Simulation summary

half-Heusler NiScSb (F-43m)
functional: HSE06 with spin-orbit coupling
overall share of the conduction edge's spins on one axis in HSE06: 33 %
valley splitting of the valence edge in HSE06: 0.000 meV
excess of the least direct gap over the band gap with spin-orbit coupling in HSE06: 1.21 eV

Cd2SiTe4 (I-42m)
functional: HSE06 with spin-orbit coupling
overall share of the conduction edge's spins on one axis in HSE06: 50 %
valley splitting of the valence edge in HSE06: 0.000 meV
excess of the least direct gap over the band gap with spin-orbit coupling in HSE06: 0.02 eV